{"formula": "SrSn₂", "sg": "R3̄m, no. 166", "xc": "r2SCAN meta-GGA", "hyperbolic bandwidth [eV]": 0.07, "interband ε2 averaged over 800–2500 nm": 4.0}
{"formula": "SrPt2AlSn", "sg": "P21/m", "xc": "r2SCAN meta-GGA", "hyperbolic bandwidth [eV]": 0.00, "interband ε2 averaged over 800–2500 nm": 36}
{"formula": "AgGa₂Al₆", "sg": "C2/c, no. 15", "xc": "r2SCAN meta-GGA", "hyperbolic bandwidth [eV]": 0.00, "interband ε2 averaged over 800–2500 nm": 118}
{"formula": "LaPdAu2", "sg": "Pmmn", "xc": "r2SCAN meta-GGA", "hyperbolic bandwidth [eV]": 0.00, "interband ε2 averaged over 800–2500 nm": 27}